## Sr in place of Hf at the head-to-tail 90° domain wall on (011) in polar orthorhombic (Pca21) HfO2, a twin that exchanges b and c, by the operation (a,c,b), charge -2, defect at (0, 0, 0) of the non-polar parent's cell, one defect per 74 Å² of wall
r²SCAN+rVV10 results
remark: not checked against measurements; the periodic cell distorts the wall's potential step; the wall slides freely from some places; the wall is held partway through a step, so it depends on the defects' spacing; uncorrected for its images' field, which can attract the wall
defect binding energy at the domain wall, where positive values favor binding: 0.196 eV

## SiO2 (amorphous, OH coverage 4.1 nm⁻²), reaction O-SiH2Me* + H2O → O-SiHMe(OH)* + H2 (co-reactant's ligand exchange; following O-H* + SiH3Me → O-SiH2Me* + H2; the grafted Si is bonded to one O of the surface), 1.45 nm² supercell
HSE06-D3(BJ)//r²SCAN+rVV10 with a ωB97M-V cluster correction results
remark: r2SCAN+rVV10 missed its lab check on barriers; one patch of a glass that a learned potential made
forward barrier from the adsorbed state: 1.45 eV
E(TS) − E(separated reactants): 0.83 eV
reverse activation energy relative to the adsorbed products: 2.08 eV

## reaction HCl* → Cl* + H* on Ni-terminated δ-Ni2Si(100) (axes b < a < c) precovered with 3.8 SiCl per nm², surface cell area 1.05 nm²
optB88-vdW//rev-vdW-DF2 results
remark: the same calculation in rev-vdW-DF2 missed its lab check on clean surfaces' barriers; any barrier to entering the layer is left out
saddle-point energy with respect to the gaseous reactant: -0.60 eV

## F diffusion along the coherent interface of W(001) with TiN(001), commensurate 1:1 interface supercell, rotated 0°, TiN strained 5.9%/5.9%
PBEsol results
remark: the same calculation in r2SCAN missed its lab check; an idealized interface; metastable, as the host can rebuild around the defect
segregation energy referenced to the solute's lowest-energy site in bulk W (negative values favor segregation): -1.94 eV

## a-InGaZnO (In:Ga:Zn = 1:2:1), 99 O atoms, quenched sample no. 5, free of defects
r2SCAN results
remark: not checked against measurements; a learned potential made the glass
mean initial-state 1s binding energy of the 13 O atoms bound to 2 Ga and 1 Zn minus that of all O atoms: -0.09 eV
mean initial-state 1s binding energy of the 4 O atoms bound to 2 Ga and 2 Zn minus that of all O atoms: 0.12 eV
initial-state O 1s core-level shift (CLS) from the mean binding energy of all O sites, averaged over the 7 with 3 Ga nearest neighbours: 0.54 eV
mean initial-state 1s binding energy of the 3 O atoms bound to 1 Ga and 3 Zn minus that of all O atoms: 0.51 eV
mean initial-state 1s binding energy of the 8 O atoms bound to 2 In and 1 Ga minus that of all O atoms: -0.21 eV
mean initial-state 1s binding energy of the 4 O atoms bound to 2 In and 2 Ga minus that of all O atoms: 0.31 eV

## uncovered (0001) face of cobalt, Cl atom (bonded to Zr, and to Co of the surface; one of 2 alike) of intact adsorbed ZrCl4, surface concentration Γ = 1.19 nm⁻²
r²SCAN ΔSCF on r²SCAN+rVV10 geometries results
remark: not checked against measurements
ΔBE(Cl 2p3/2) vs. Cl bonded to Zr in ZrCl4(g) (adsorbate-free surface work function Φ added): -2.51 eV
Cl 2p3/2 BE shift, initial-state part (adsorbate-free surface WF added, reference: Cl bonded to Zr in gas-phase ZrCl4): -0.06 eV
electronic relaxation part of the work-function-corrected chlorine 2p3/2 XPS shift vs. Cl attached to Zr in ZrCl4 vapour (Φ of the adsorbate-free surface added): -2.45 eV

## GeAsSe (space group #52), interstitial gold
DD-RSH-CAM results
remark: a lower state may be missing; a charge may not be stable; a further charge may be stable; this method missed its lab check
lowest value of q among the stable charge states: -1 e

## gaseous SbH2(NHtBu), name: (tert-butylamido)dihydridoantimony
ωB97X-D3(BJ) results
Sb Hirshfeld charge: 0.26 e
lowest net charge from Hirshfeld population analysis on any single-atom H ligand of the central Sb: -0.07 e
highest Hirshfeld charge on a terminal H atom bonded to the central Sb: -0.06 e
Hirshfeld charge on the t-butylamido ligand: -0.13 e

## Al(N(CH3)2)F adsorbed on Al-terminated Ni2Al3(10-11)
rev-vdW-DF2 results
adsorbate net charge from Bader charge analysis: -0.64 e
Δφ on adsorption at 1.21 nm² per adsorbate: 0.24 eV
top harmonic vibrational frequency of the adsorbed species: 2991 cm⁻¹

## the reaction SiH3Cl* → SiH2Cl* + H* on Si-terminated CoSi2(111) precovered with 6.3 CH2CHCH2 per nm², 1.12 nm² cell
harmonic transition-state theory on r²SCAN+rVV10//rev-vdW-DF2 results
remark: the same calculation in rev-vdW-DF2 missed its lab check on clean surfaces' barriers; the surface itself rearranges; the barrier may be too high, as the path starts above the reactants' lowest state; the layer rearranges into a higher form than its reference, and a lower one may exist; the search may have missed a lower arrangement of the layer; a lower path may have been missed; DFT didn't follow the whole path
log₁₀ of the forward rate constant k_f (s⁻¹) at 200 °C: -10.7
log₁₀ of the forward rate constant k_f (s⁻¹) at 300 °C: -7.0
log₁₀ of the forward rate constant k_f (s⁻¹) at 400 °C: -4.4

## the aqueous cleavage of the Ga-N bond of [Ga(OH)3-NH2]⁻ (a cluster model of GaN in an alkali) by F⁻, 3 further explicit waters, etchant at 1 mol/L, a path on which the metal first binds the new group
ωB97M-V/C-PCM//B3LYP-D4 results
remark: this method missed its lab check; the change with temperature is unreliable; continuum solvation is poor at so high a charge; the metal has fewer neighbors than in many solids, so may react far more easily than its film; the metal may hold too few waters; ωB97M-V's barriers on metals are below measured ones
log10 of the reaction rate per bond in 1/s from the Eyring equation at 80 °C with 1 M etchant: 2.6

## single Pd atom adsorbed on W(110) precovered with a (2×1) half monolayer of O in threefold hollows, no reaction with the surface
PBEsol results
remark: the same calculation in r2SCAN+rVV10 missed its lab check
adatom adsorption energy vs. free atom, sign chosen so that positive means bound: 4.20 eV

## In-site Zn with added H close to the a-HfO2/a-In2O3 interface, distance from interface 1 into the amorphous In2O3: 3.1 Å
HSE06 results
remark: one site in one model
total spin moment in charge state +2: 0.00 μ_B

## fluorinated monoclinic ZrO2(-111), with 18.0 F per nm², reaction Zr(CH3)* + 3 F* → Zr vacancy + ZrF3(CH3)(g) at a top Zr atom (originally bonded to 6 F; already out on the surface, 6.4 Å from its lattice site), in a rebuilt form of the surface, 1.33 nm² cell
rev-vdW-DF2//r²SCAN+rVV10 results
remark: not checked against measurements; includes a rearrangement of the surface; the surface has many rebuilt forms, and lower ones may exist; the surface is metastable, as it has a lower form
energy change on desorption of the etch product: 1.59 eV

## a-InGaZnO (In:Ga:Zn = 4:1:1), O atom (bonded to 4 In at 2.08 to 2.21 Å), quenched sample no. 7, free of defects
r²SCAN with semicore states results
remark: such values missed their lab check; a learned potential made the glass
¹⁷O quadrupolar coupling constant C_Q: -1.95 MHz

## monoclinic HfO2 (space group P21/c), Si on Hf's site next to Si on Hf's site, charge +1, spin 1/2, about C1 symmetry, nucleus: Si with 5 O at 1.70 to 1.89 Å, part of the defect, 1.75 Å from the atom with the most spin
DD-PBE0 on HSE06 geometries results
remark: the isotropic part lacks core polarization
A_iso(²⁹Si): 17.7 MHz
b(²⁹Si) (A∥ = a + 2b): -0.63 MHz

## alpha-TeO2 (space group P41212), Ba on Te's site
r2SCAN results
net atomic charge of Ba from Bader analysis, defect charge state 0: 1.65 e
net atomic charge of Ba from Bader analysis, defect charge state -2: 1.62 e

## superlattice of alternating (110) layers of perovskite SrTiO3 and SrSnO3, 1:1 cation-plane layering, stress-free cell, P21 symmetry, pc axes with a ≤ b, single domain at 0 K under fixed strain
r²SCAN+rVV10 with PBEsol's Born charges and ε∞ results
remark: this method missed its lab check; omits the quantum motion that keeps real SrTiO3 non-polar
dielectric constant κ normal to the layers, averaged over the field range ±1 MV/cm: 31.9
out-of-plane polarisation induced by a field of 1 MV/cm: 2.73 μC cm⁻²
stored energy density at an out-of-plane field of 1 MV/cm: 1.36 J/cm³

## hydroxylated α-Al2O3(0001), with 15.3 bridging OH per nm², surface O atom (bonded to 2 Al, and to W of the adsorbate; level with the adsorbate-free surface's top heavy atom) beside the adsorbed product of the step O-H* + O-WCl4* → (O)2WCl3* + HCl (earlier: WCl5 binds at O-H and loses Cl as HCl), coverage 0.73 per nm²
r²SCAN+rVV10 results
remark: the product may have lower forms
shortest O–Al bond: 1.84 Å
longest O–Al bond length: 1.99 Å
d(O–W_ads): 1.91 Å

## InAlP2 (P-4m2) with C on 6.25% of the P sites (1.4×10²¹ cm⁻³), ordered alloy, periodic array of neutral dopants, at the undoped r2SCAN lattice, no spin-orbit coupling
LAK on r²SCAN geometries results
remark: the same calculation in HSE06 missed its lab check
hole optical effective mass along c from the rigid bands of the pristine host at equal carrier density: 0.758 mₑ
optical effective mass perpendicular to the c axis of the undoped host in the rigid-band approximation at the same hole concentration: 0.720 mₑ

## zinc-blende Ge0.5Si0.5, calcium-on-germanium substitution, ordered structure, charge state -2, off-center Ca
r²SCAN + T-matrix results
remark: not checked against measurements; the real, disordered material conducts heat much less well; rough, as an atom is too loosely held to be harmonic
ν_res, lowest resonant scattering frequency of phonons, sharp or broad, from phase shifts: 1.7 THz

## reaction Ni(dmap)2* → Ni(CH3N(CH3)CH2C(CH3)O)(dmap)* + H* on Al/Ni-terminated NiAl(110) precovered with 21.9 Ni per nm², 1.64 nm² cell, dmap: 1-dimethylamino-2-propoxide
rev-vdW-DF2 results
stretched C-H bond length in the TS geometry (bond breaking): 1.56 Å
magnitude of the imaginary vibrational wavenumber at the saddle point, slab kept rigid: 822 cm⁻¹
Bader charge on the adsorbate in the transition state (net): -0.20 e
ΔZPE‡ (forward): -0.19 eV

## 2×1-reconstructed clean Si(001) surface at +1.5% biaxial in-plane strain, reaction Ge2H6(g) → GeH3* + GeH3* (dissociative adsorption; the two halves go to facing atoms of two dimer rows) at whichever two nearby dimer atoms give the lowest path (bare Si and bare Si), 2.44 nm² surface cell
RPBE//r²SCAN+rVV10 results
remark: r2SCAN+rVV10 missed its lab check on barriers; a barrierless path may exist; a spin crossing wasn't calculated; the path was followed in a higher electronic state
E_a (relative to the adsorbed state): 0.79 eV

## InP, gold-on-indium substitution, charge -2, atom: In with 4 P at 2.52 to 2.58 Å, 4.1 Å from the defect
r2SCAN results
ground-state q_Bader(In): 0.81 e
In Bader charge variation ΔQ with respect to the perfect lattice: -0.01 e

## monoclinic ZrO2 (space group P21/c), Ga on Zr's site next to Si on Zr's site, charge 0, spin 1/2, about C1 symmetry, nucleus: Si with 4 O at 1.64 to 1.66 Å, part of the defect, 2.88 Å from the atom with the most spin
r²SCAN on HSE06 geometries results
remark: a lower, rearranged state exists
Voronoi atomic spin population ρ: -0.005 electrons

## ligand-exchange pathway from WO2Cl2 + Al(C2H5)3 to WO2(C2H5)Cl + Al(C2H5)2Cl in the gas phase
ωB97M-V on a saddle from the learned potential OrbMol-v2 results
remark: not checked against measurements; DFT didn't confirm this saddle
electronic energy change from the separated reactants to the transition structure on the singlet potential energy surface: -55.8 kJ mol⁻¹

## bare (100) surface of TiN, ordered monolayer of the thiol C11H25NS (R-SH → RS* + ½ H2, R = 11-aminoundecyl), 3.74 molecules/nm², 1 per cell
r²SCAN+rVV10 on rev-vdW-DF2 geometries results
remark: this kind of calculation missed its lab check; such changes were mostly too negative
work function shift relative to the uncoated surface: 1.77 eV

## bond-breaking step MoOCl4* → MoCl4* + O* on aluminum-precovered molybdenum (110), 14.3 Al nm⁻², surface cell area 1.12 nm²
rev-vdW-DF2 results
remark: this method missed its lab check on clean surfaces' barriers; it may split as it lands; the saddle has no imaginary mode on a rigid slab
forward activation barrier from the adsorbed reactant: 0.38 eV

## gaseous SO2, name: sulfur dioxide
binary-encounter-Bethe (BEB) theory on G0W0 levels//ωB97X-D3(BJ) results
remark: not checked against measurements
total EI cross section (200 eV): 4.78 Å²
total EI cross section (500 eV): 2.97 Å²
total EI cross section (1000 eV): 1.84 Å²

## PbTiO3 (perovskite), (110) layer biaxially strained by +2%, P1 space group, pseudocubic a axis no longer than b
PBEsol results
remark: not checked against measurements; the cell is polar, so this may be a frozen ferroelectric's response
polarization P from ionic displacements and formal charges: 59.8 μC cm⁻²

## NiCl2/Si-terminated NiSi2(111) with an Ni precoverage of 15.6 nm⁻², surface cell area 1.15 nm²
RPBE//rev-vdW-DF2 results
remark: the same calculation in rev-vdW-DF2 missed its lab check on clean surfaces
adsorption energy ΔE_ads (exothermic negative): -2.53 eV

## the reaction Mo(NH3)(CO)4* → Mo(CO)4* + NH3* on Mo/N-terminated β-Mo2N(001)
harmonic transition-state theory on RPBE//rev-vdW-DF2 results
remark: a bond is so stretched that an adsorbate may be little more than its pieces; a ligand is bound by another atom than usual; the program warned about an electronic state; only an estimate, as no saddle converged
base-10 logarithm of the per-site reverse rate constant in s⁻¹ at 300 °C and unit coverages: 11.9